First-principles data

DD-PBE0 on HSE06 geometries predicts that scandium replacing indium in bixbyite diindium trioxide (charge +1, spin 1/2, on the In site with 6 O at a mean 2.19 Å, about C1 symmetry, nucleus: Sc with 6 O at 2.06 to 2.21 Å, part of the defect, 2.19 Å from the atom with the most spin) (remark: transition-metal guests' couplings missed their lab check) has an a_iso(⁴⁵Sc) of -16.4 MHz and a (A_∥ − a_iso)/2 for the ⁴⁵Sc nucleus of -0.50 MHz.